| crystal | symmetry | case | theory | result |
|---|---|---|---|---|
| tetragonal Mn$_{2}$Ir$_{2}$Co$_{2}$GaSi | #115 | Ge substitutional on Ga (Ge$_\text{Ga}$), 1 of 4 replaced | r2SCAN+rVV10 | mean density of states in a window of roughly ±0.4 eV centred on E$_{F}$ 0.342 states/eV per atom; spin polarisation near the Fermi level 65.29 %; net spin magnetic moment per cell 37.33 μ_B; maximum local spin moment 3.519 μ_B |
| monoclinic PdPt$_{3}$Si$_{8}$ (palladium platinum silicide) | #12 | - | MACE-MPA-0 (machine-learned potential) | modulus of rigidity (Hill average) 59.62 GPa; Hill-averaged Young's modulus 159.7 GPa; largest normal-mode wavenumber at the simulation cell's Brillouin-zone center 412.4 1/cm; ΔH$_{mix}$ relative to PtSi$_{2}$ (Pnnm) and PdSi$_{2}$ (Pnnm) 0.763 meV atom⁻¹; Poisson's ratio (Voigt–Reuss–Hill average) 0.339; longitudinal wave speed c$_{L}$ in a polycrystal 5.610 km s⁻¹ |
| tetragonal ordered In$_{0.5}$Ga$_{0.5}$P$_{0.25}$As$_{0.75}$ | #115 | neutral P antisite on the In site (P$_\text{In}$), supercell size: 32 atoms, reference: pure elements | r2SCAN | formation energy 2.69 eV |
| cubic NiAl$_{2}$ intermetallic | #225 | - | HSE06 | mean density of states in a window of roughly ±0.4 eV centred on E$_{F}$ 0.361 states/eV per atom |